Calculated properties

Crystal, Symmetry, Theory, Remark, Result
TbCuZn, Imm2, r²SCAN, 4f moments left out, net magnetization 0.00 μB/atom
Nd2FeAlO6, P2_1/c, r²SCAN+U, 4f moments left out, maximum magnetic moment on an individual atom 4.00 μB; magnetization 0.00 T; ferromagnetic stabilization energy relative to the lowest competing magnetic order -10 meV per magnetic atom